* Al (space group Fm-3m), under a constant hydrostatic pressure of 4 GPa, in shear on (111) along [11-2], other stresses relaxed, stress and strain counted from the hydrostatic state: DFT-r2SCAN (remark: past the first instability in r2SCAN) lowest vibrational frequency of a small supercell strained 17.5% in shear (rigid translations removed, imaginary shown as negative) -1.72 THz